First-principles data

cubic CoSi(110)/tetragonal AgInS₂(101) interface / r2SCAN+rVV10 with HSE06 band edges (remark: this method failed a lab check: a barrier's change between two metals on one substrate) / electron barrier: 0.203 eV / hole barrier: 1.25 eV
cubic VH₂(111)/rhombohedral InF₃(0001) interface / r2SCAN+rVV10 with HSE06 band edges (remark: this method failed a lab check: a barrier's change between two metals on one substrate) / electron barrier: 0.377 eV / hole barrier: 6.06 eV
hexagonal YSi₂(101̄0)/orthorhombic Bi₂O₂S(110) interface, lattice match 3 / r2SCAN+rVV10 with HSE06 band edges (remark: this method failed a lab check: a barrier's change between two metals on one substrate) / electron barrier: -0.481 eV / hole barrier: 1.82 eV
P63/mmc La(0001) on C2/c Lu2SiO5(11-1), fit 2 / r2SCAN+rVV10 with HSE06 band edges (remark: this method failed a lab check: a barrier's change between two metals on one substrate) / electron barrier: 1.43 eV / hole barrier: 5.08 eV
P63/mmc La(0001) on P-3m1 BaMg2As2(0001), fit 2 / r2SCAN+rVV10 with HSE06 band edges (remark: this method failed a lab check: a barrier's change between two metals on one substrate) / electron barrier: 0.146 eV / hole barrier: 1.43 eV
hexagonal TaS₂(0001)/orthorhombic SrCO₃(100) interface / r2SCAN+rVV10 with HSE06 band edges (remark: this method failed a lab check: a barrier's change between two metals on one substrate) / electron barrier: 5.09 eV / hole barrier: 1.32 eV
Pm-3m MgAg(100) on Pnma SrY2O4(001) / r2SCAN+rVV10 with HSE06 band edges (remark: this method failed a lab check: a barrier's change between two metals on one substrate) / electron barrier: 0.625 eV / hole barrier: 4.68 eV
NbB₂/AlAs(110) interface / r2SCAN with HSE06 band edges (remark: this method failed a lab check: a barrier's change between two contacts on one III–V crystal; this method failed a lab check: a barrier's change between two nitrides or other such compounds on Si or Ge) / electron barrier: 0.636 eV / hole barrier: 1.36 eV
Fm-3m Au(111) on Pnma GeS(001), fit 4 / r2SCAN+rVV10 with HSE06 band edges (remark: this method failed a lab check: a barrier's change between two metals on one substrate) / electron barrier: 1.06 eV / hole barrier: 0.632 eV
hexagonal C(0001)/cubic K₂S(111) interface / r2SCAN+rVV10 with HSE06 band edges (remark: this method failed a lab check: a barrier's change between two metals on one substrate) / electron barrier: 2.80 eV / hole barrier: 0.560 eV
Cmcm Hf3AlN(001) on P-4m2 AlGaAs2(112) [zincblende (110)] / r2SCAN+rVV10 with HSE06 band edges (remark: this method failed a lab check: a barrier's change between two metals on one substrate) / electron barrier: 0.761 eV / hole barrier: 0.989 eV
monoclinic Cu₆Sn₅(001)/monoclinic SrSiO₃(100) interface, lattice match 2 / r2SCAN+rVV10 with HSE06 band edges (remark: this method failed a lab check: a barrier's change between two metals on one substrate) / electron barrier: 2.78 eV / hole barrier: 3.67 eV
Sr₅Ge₃/Si(110) interface / r2SCAN with HSE06 band edges / electron barrier: 0.557 eV / hole barrier: 0.562 eV
single-layer GaSe supported on Rh(100) / r2SCAN+rVV10 with HSE06 band edges (remark: this method failed a lab check: a barrier's change between two contacts, against spectra) / electron barrier: 1.08 eV / hole barrier: 1.91 eV
cubic Pd(111)/orthorhombic BaGeO₃(001) interface / r2SCAN+rVV10 with HSE06 band edges (remark: this method failed a lab check: a barrier's change between two metals on one substrate) / electron barrier: 2.30 eV / hole barrier: 3.21 eV
Fm-3m TiC(100) on F-43m LuNiSb(100) / r2SCAN+rVV10 with HSE06 band edges (remark: this method failed a lab check: a barrier's change between two metals on one substrate) / electron barrier: 0.308 eV / hole barrier: 0.0361 eV
cubic Ca(111)/orthorhombic LaYO₃(110) interface / r2SCAN+rVV10 with HSE06 band edges (remark: this method failed a lab check: a barrier's change between two metals on one substrate) / electron barrier: 2.00 eV / hole barrier: 4.36 eV
orthorhombic YSi(010)/orthorhombic AlTaO₄(001) interface / r2SCAN+rVV10 with HSE06 band edges (remark: this method failed a lab check: a barrier's change between two metals on one substrate) / electron barrier: 0.236 eV / hole barrier: 4.75 eV
cubic HoMg(100)/tetragonal AgYTe₂(100) interface / r2SCAN+rVV10 with HSE06 band edges (remark: this method failed a lab check: a barrier's change between two metals on one substrate; 4f levels left out) / electron barrier: 0.281 eV / hole barrier: 1.16 eV
C2/m NbAs2(20-1) on I-42d CdSiAs2(110) / r2SCAN+rVV10 with HSE06 band edges (remark: this method failed a lab check: a barrier's change between two metals on one substrate) / electron barrier: 0.714 eV / hole barrier: 0.740 eV
cubic Ag(110)/orthorhombic PrScO₃(100) interface, lattice match 2 / r2SCAN+rVV10 with HSE06 band edges (remark: this method failed a lab check: a barrier's change between two metals on one substrate; 4f levels left out) / electron barrier: 2.74 eV / hole barrier: 3.32 eV
cubic ScAl₃(100)/orthorhombic AgCuS(010) interface / r2SCAN+rVV10 with HSE06 band edges (remark: this method failed a lab check: a barrier's change between two metals on one substrate) / electron barrier: 0.369 eV / hole barrier: 0.760 eV
tetragonal MoO₂(101)/cubic AlP(110) interface / r2SCAN+rVV10 with HSE06 band edges (remark: this method failed a lab check: a barrier's change between two metals on one substrate) / electron barrier: 1.08 eV / hole barrier: 1.18 eV
HfB₂/InGaP₂(110) interface / r2SCAN with HSE06 band edges (remark: this method failed a lab check: a barrier's change between two contacts on one III–V crystal; this method failed a lab check: a barrier's change between two nitrides or other such compounds on Si or Ge) / electron barrier: 0.820 eV / hole barrier: 0.913 eV